DFT results

- decomposition of adsorbed SiH2N(C(CH3)(NCH(CH3)2))(CH(CH3)2) to adsorbed N,N'-diisopropylacetamidinate and adsorbed SiH2 on the silicon-terminated (111) surface of CoSi2, iPr-amd: N,N'-diisopropylacetamidinate: rev-vdW-DF2 (remark: this method missed its lab check) activation barrier relative to the adsorbed reactant 0.75 eV